When Hf<sub>2</sub>Zr<sub>2</sub>CN<sub>3</sub> [P4mm] is calculated with revTPSS, the formation energy per atom is -1.69 eV per atom.
We ran r2SCAN on PbCdSn<sub>2</sub>Se<sub>4</sub> [P2/m] (+1.6% (001) biaxial strain) and found that its maximum distance from Cd to its first-shell neighbors is 2.945 Å and its strain perpendicular to the (001) plane is -1.720 %.
We ran LDA on L12 CrPt3 [Pm-3m] and found that its net magnetic moment μ is 0.65 μ_B/atom. In experiments on it, the saturation moment per atom is 0.545 μB (Cu3Au type, 0 K, ordered state).
When ordered Mg<sub>0.5</sub>Cd<sub>0.5</sub>Se<sub>0.5</sub>Te<sub>0.5</sub> [R3m] is calculated with r2SCAN, the unit-cell parameter a is 4.426 Å, the unit cell dimension c is 21.75 Å, the crystallographic density D<sub>x</sub> is 4.634 g/cm^3, the average nearest-neighbour interatomic distance is 2.684 Å, the smallest first-neighbour distance of magnesium is 2.642 Å and the maximum distance from Mg to its first-shell neighbors is 2.803 Å.
When Pb<sub>2</sub>MnI<sub>6</sub> [P-31m] is calculated with HSE06, the net magnetic moment μ is 0.56 μ_B/atom.
We ran HISS on TaPd2 [Immm] (-0.75% uniaxial strain along [001]) (remark: doubtful: it relaxed to a cell whose proportions differ from the given one's by over 8%; without LO-TO splitting) and found that its highest Γ-point phonon frequency is 221 cm^-1.
When YCrF<sub>6</sub> [R-3] (same cell size and shape as BiCrF<sub>6</sub>) is calculated with PET-OMat-S (machine-learned potential) (remark: doubtful: it relaxed to a cell whose proportions differ from the given one's by over 8%), the lowest zone-centre optic mode frequency (negative when imaginary) is 46.80 cm^-1.
When ordered Ga<sub>0.6</sub>Al<sub>0.4</sub>P<sub>0.4</sub>Sb<sub>0.6</sub> [R3m] is calculated with HSE06 (remark: without LO-TO splitting), the highest Γ-point phonon frequency is 429 cm^-1.